Computed values

When a substitutional fluorine impurity (F_O) in low-density (5.24 g cm⁻³) amorphous InGaZnO₄ (charge -1, as a fluoride ion, with two electrons trapped near it, with F bonded to Zn at 2.05 Å, Zn at 2.15 Å, In at 2.30 Å) is calculated with r²SCAN (remark: a learned potential made the glass; in a larger cell the conduction band may take its electrons; the ion has left its site, so it's more like an interstitial near a neutral vacancy), the highest harmonic wavenumber of the defect with the host atoms frozen is 356 cm-1 and the Bader charge on that F atom is -0.80 e.